Simulation summary

Formula  System  Theory  Remark  Result
the aqueous cleavage of the Ge-H bond of GeF3-H by F⁻  3 further explicit waters, etchant at 1 mol/L, associative path  ωB97M-V/C-PCM//B3LYP-D4  this method missed its lab check; ωB97M-V's barriers for Ge and SiGe are far above those from measured etch rates  log10 of the reaction rate per bond in 1/s from the Eyring equation at 25 °C with 1 M etchant -4.5
aqueous-phase reaction in which peroxyacetic acid oxidizes the Si–H bond of the silicon model cluster SiH(SiH3)(OH)–H  3 further explicit waters, etchant at 1 mol/L, multistep oxidation  ωB97M-V/C-PCM//B3LYP-D4  this method missed its lab check; the change with temperature is unreliable  log10 of the reaction rate per bond in 1/s from the Eyring equation at 80 °C with 1 M etchant -4.3
Si–H bond scission by NH2O⁻(aq) in the SiGe model cluster SiH(GeH3)2–H  3 further explicit waters, etchant at 1 mol/L, associative path  ωB97M-V/C-PCM//B3LYP-D4  this method missed its lab check; the change with temperature is unreliable  log10 of the reaction rate per bond in 1/s from the Eyring equation at 80 °C with 1 M etchant 1.4
reaction of the HF2⁻ anion with GeH2(SiH3)–SiH3 (model compound for SiGe) that cleaves the Ge–Si linkage in water  6 further explicit waters, etchant at 1 mol/L, direct path with no adduct  ωB97M-V/C-PCM//B3LYP-D4  this method missed its lab check; the change with temperature is unreliable; ωB97M-V's barriers for Ge and SiGe are far above those from measured etch rates  log10 of the reaction rate per bond in 1/s from the Eyring equation at 80 °C with 1 M etchant -13.3
Si–N bond cleavage by aqueous H2PO4⁻ in the silicon nitride cluster model Si(NH2)(OH)2-N(SiH3)2  3 further explicit waters, etchant at 1 mol/L, associative path  r2SCAN-D4/SMD//B3LYP-D4  this method missed its lab check; the change with temperature is unreliable; probably overstates the barrier, as another protonated group would leave first; ωB97M-V's Si-N barriers are far below those from measured etch rates  log10 of the reaction rate per bond in 1/s from the Eyring equation at 80 °C with 1 M etchant 7.7; log10 of the reaction rate per bond in 1/s from the Eyring equation at 160 °C with 1 M etchant 7.6
Zn–O bond scission in Zn(OH)(H2O)2–OZn(OH)(H2O)2 by the H2PO4⁻ ion in water (cluster model of In-, Ga-, Zn- or Sn-based oxides like IGZO or ITO)  3 further explicit waters, etchant at 1 mol/L, a path on which the metal first binds the new group  r2SCAN-D4/SMD//B3LYP-D4  this method missed its lab check; the change with temperature is unreliable; the metal has fewer neighbors than in many solids, so may react far more easily than its film; the metal may hold too few waters; ωB97M-V's barriers on metals are below measured ones; forms with a further bridge, which can be much lower, were left out  log10 of the reaction rate per bond in 1/s from the Eyring equation at 80 °C with 1 M etchant 10.1; log10 of the reaction rate per bond in 1/s from the Eyring equation at 160 °C with 1 M etchant 10.6
aqueous acid attack by H3O⁺ on cluster-modeled AlP (AlCl2(H2O)-PH2) with hydrolytic Al-P bond rupture  3 further explicit waters, etchant at 1 mol/L, hydrolysis  PBE0-D3(BJ)/SMD//B3LYP-D4  this method missed its lab check; the change with temperature is unreliable; the metal has fewer neighbors than in many solids, so may react far more easily than its film; the metal may hold too few waters; ωB97M-V's barriers on metals are below measured ones  log10 of the reaction rate per bond in 1/s from the Eyring equation at 80 °C with 1 M etchant 7.1; log10 of the reaction rate per bond in 1/s from the Eyring equation at 160 °C with 1 M etchant 6.2